First-principles data

crystal  space group  system  method  result
Sn2ZrS2Se4  P3m1, #156  -2.4% uniaxial strain along [0001]  MACE-MPA-0+D3(BJ) (machine-learned potential)  strain energy 1.478 meV/atom; uniaxial stress σ (positive in tension) -0.809 GPa
AcCsSeTe  R3m, #160  -2.4% uniaxial strain along [0001]  DFT-r2SCAN  strain energy 2.651 meV/atom; uniaxial stress σ (positive in tension) -0.819 GPa
Ag3Na3Sb2  R-3m, #166  +2% uniaxial strain along [0001], other dimensions held  DFT-PBEsol  strain energy 1.445 meV/atom; uniaxial stress σ (positive in tension) 0.897 GPa
Y2SSe2  Immm, #71  +1.5% biaxial strain in the (100) plane  PET-OMAD-S (machine-learned potential)  strain energy 4.655 meV/atom; mean in-plane normal stress in the tension-positive convention 1.707 GPa
ZrHfMg2N4  P2/m, #10  +3.6% biaxial strain in the (010) plane, other dimensions held  DFT-PBEsol  strain energy 38.51 meV/atom; mean in-plane normal stress in the tension-positive convention 14.37 GPa
GaAlNP  P3m1  -2.25% uniaxial strain along [11-20]  DFT-PBEsol  strain energy 3.436 meV/atom; uniaxial stress σ (positive in tension) -3.556 GPa
Ag2BaSiS2Te2  C2, #5  +2.4% biaxial strain in the (001) plane  SevenNet-l3i5 (machine-learned potential)  strain energy 3.336 meV/atom; mean in-plane normal stress in the tension-positive convention 0.763 GPa
Ga4In2PAs5  Pmm2, #25  -3.6% uniaxial strain along [001], other dimensions held  DFT (LDA)  strain energy 10.49 meV/atom; uniaxial stress σ (positive in tension) -4.034 GPa